| formula | space group | case | theory | calculated band gap [eV] |
|---|---|---|---|---|
| orthorhombic PdSbAs | Pmn2₁ | - | HSE06 | 0.0 |
| cubic Ba₂AlNbO₆ (barium aluminum niobium oxide) | Fm-3m | pressure: 1.5 GPa | HSE06 | 4.5 |